## As2Se3 (C2/m), interstitial Si
HSE06 results
remark: a further charge may be stable; a charge may not be stable; a lower state may be missing; this method missed its lab check
maximum stable charge state: 4 e

## silanol-terminated SiO₂ (α-cristobalite, (101) face) with 4.9 single ≡Si–OH sites per nm², C atom (in C7H9Ru; bonded to 3 H and C) of the adsorbed product of the step O-H* + Ru(EtCp)(dmpd) → O-Ru(EtCp)* + Hdmpd (dmpd = 2,4-dimethylpentadienyl), adsorbed at a surface density of 0.61 × 10¹⁴ per cm²
PBEsol ΔSCF on r²SCAN+rVV10 geometries results
remark: its lab check passed, but had no case like this; the product may have lower forms
C 1s binding energy (referenced to the vacuum level of the adsorbate-free surface, calibrated to one measured line): 290.13 eV

## a-InZnO (In:Zn = 1:1), Zn atom (bonded to 4 O; 2.81 Å from the defect) at interstitial H (charge -1; as a hydroxyl; nearest metals Zn at 2.7 Å, In at 2.7 Å, In at 2.8 Å, Zn at 2.8 Å and In at 3.0 Å)
r2SCAN results
remark: not checked against measurements; a learned potential made the glass; it may ionize in a larger cell; metals trap two of the electrons, and in HSE06 such forms are almost never as stable as charge +1; includes a lasting rearrangement of the glass; without the cell's charged background, about 0.2 eV higher per unit of positive charge; with the core hole its sign may differ
Zn 1s BE shift (initial state only) vs. mean Zn BE of the defect-free film: 0.15 eV
Zn 1s BE shift (initial state only, same atom, defective minus pristine): 0.03 eV

## Ba-doped m-Hf₀.₇₅Zr₀.₂₅O₂ (P21/c), 3.12 cat% Ba, with 1.56% compensating O vacancies, zero pressure, one Hf₂₃Zr₈BaO₆₃ SQS
PBEsol results
remark: not checked against measurements
mean high-frequency relative permittivity: 5.03

## gas-phase reaction Ti(vinyl)(OMe)3 → Ti(OMe)3 + vinyl
ωB97M-V//PBE0-D3(BJ) results
remark: not checked against measurements
BDE at 298 K: 262.3 kJ/mol
reaction Gibbs free energy at 298 K and 1 bar: 202 kJ/mol
reaction Gibbs free energy at 500 K and 1 bar: 159 kJ/mol
reaction Gibbs free energy at 700 K and 1 bar: 117 kJ/mol

## gaseous Ge(NMe2)3, name: tris(dimethylamido)germanium
ωB97X-D3(BJ) results
Ge partial atomic charge (Hirshfeld): 0.35 e
q_Hirshfeld per NMe2 ligand: -0.12 e
net Hirshfeld spin population at the Ge site: 0.52
spin population per NMe2 group (Hirshfeld): 0.16

## an isolated pair of neutral Ca and Re atoms, lowest electronic state found, the interaction energy over the bare nuclei's repulsion
scalar-relativistic r²SCAN results
remark: not checked against measurements; lacks spin-orbit coupling, which matters here
screening function at r = 1.6 Å: 0.000572
screening function at r = 1.8 Å: 0.000205
screening function at r = 2 Å: 2.93e-05
screening function at r = 2.2 Å: -5.43e-05
screening function at r = 2.4 Å: -8.76e-05

## low-k organosilicate glass (SiCOH) with a 2:3 CH3:Si ratio (Si₂₇C₁₈O₄₅H₅₄ supercell), one triplet O2 molecule, at the limiting aperture of a single model cell, centered 1.81 Å from the closest atom of the undeformed glass, with a nearest contact of 2.43 Å from diffusant O to network H
r²SCAN on r²SCAN+rVV10 geometries results
remark: not checked against measurements; the glass is a bond-switching model; the search can miss sites where the gas takes an electron or reacts; what the saddle joins is unconfirmed; the top is approximate, as no saddle converged
gas permeation barrier, taken as the maximum insertion energy along the easiest path through the glass with respect to the free gas: 0.32 eV
migration barrier from the lowest-energy site to the highest saddle point on the most favorable path through the glass: 0.41 eV

## gas-phase protolysis Ir(MeCp)(chd) + HI → Ir(chd)I + MeCpH, MeCpH: 1-methylcyclopentadiene, chd: 1,3-cyclohexadiene
PW6B95-D3(BJ)//ωB97X-D3(BJ) results
remark: the same calculation in ωB97M-V missed its lab check on transition metals' reaction enthalpies
ΔH_rxn at 298 K: 76.9 kJ/mol

## gas-phase ligand-exchange reaction Nb(CH₃)₃Cl₂ + AlH₃ → NbH(CH₃)₃Cl + AlH₂Cl
collision-limit rate theory on ωB97M-V//ωB97X-D3(BJ) results
remark: not checked against measurements; no saddle was found, and the real rate may be far lower
log10 of an upper bound on the high-pressure-limit rate coefficient in cm³ molecule⁻¹ s⁻¹ at 100 °C: -9.4
log10 of an upper bound on the high-pressure-limit rate coefficient in cm³ molecule⁻¹ s⁻¹ at 200 °C: -9.3
log10 of an upper bound on the high-pressure-limit rate coefficient in cm³ molecule⁻¹ s⁻¹ at 300 °C: -9.3
log10 of an upper bound on the high-pressure-limit rate coefficient in cm³ molecule⁻¹ s⁻¹ at 400 °C: -9.2

## GaInO₄Zn (P2/m), Ga_Zn-V_O associate, cation-ordered structure, O site coordinated by 3 In + 1 Zn, average distance 2.12 Å, total magnetic moment 1 μB for q = +2 and 0 μB for q = +1, metastable configuration for q = +1
DD-r²SCAN results
remark: one charge is never the lowest (negative U); the pair isn't bound at some charges; such values missed their lab check
Franck–Condon shift d_FC in charge state +2, from the geometry of charge state +1: 1.60 eV
Franck–Condon shift d_FC in charge state +1, from the geometry of charge state +2: 1.06 eV

## InP, Sb_In center, [defect] = 1×10²⁰ cm⁻³, q = +2, ignoring scattering from mobile carriers
HSE06 (partly with r²SCAN force constants) + T-matrix and Boltzmann transport results
remark: the same calculation in r2SCAN missed its lab check on dopants that give free carriers
κ_lat at 300 K with the defects modeled as pure mass disorder: 70.6 W m⁻¹ K⁻¹

## the gas-phase reaction CH3NCNCH3 → CH3NCN + CH3
a collision-limit estimate on CCSD(T)//PBE0-D3(BJ) with Lindemann falloff results
remark: not checked against measurements
log10 of the upper-bound rate coefficient in s⁻¹ (300 °C, 100 Pa N₂ buffer gas): -7.6

## gaseous SnMe(NMe2)3, name: tris(dimethylamido)(methyl)tin
binary-encounter-Bethe (BEB) theory on Hartree-Fock orbitals with an ωB97M-V threshold results
remark: not checked against measurements
Maxwell-averaged electron ionisation rate coefficient ⟨σv⟩ at T_e = 2 eV: 1e-15 m³/s
Maxwell-averaged electron ionisation rate coefficient ⟨σv⟩ at T_e = 3 eV: 6.6e-15 m³/s
Maxwell-averaged electron ionisation rate coefficient ⟨σv⟩ at T_e = 5 eV: 3.9e-14 m³/s
Maxwell-averaged electron ionisation rate coefficient ⟨σv⟩ at T_e = 10 eV: 2e-13 m³/s

## the gas-phase dissociation SiH3F⁺ (in loosely held pieces) → SiH2F⁺ + H
ωB97M-V//ωB97X-D3(BJ) results
remark: not checked against measurements
dissociation energy D_0: 0.87 eV

## a-HfO₂ slab with 6.7 surface OH per nm², reaction O-H* + Hf(OtBu)4 → O-Hf(OtBu)3* + tBuOH (Hf(OtBu)4 = tetrakis(tert-butoxo)hafnium) at a full inhibitor layer of (dimethylamino)trimethylsilane (bound by SiMe3(NMe2) + H* → SiC3H9* + C2H7N; 2.5 per nm²), less one molecule per cell,, surface cell area 1.19 nm²
optB88-vdW//r²SCAN+rVV10 results
remark: not checked against measurements; crowded by its periodic images; one patch of a glass that a learned potential made
activation barrier from the adsorbed state: 1.55 eV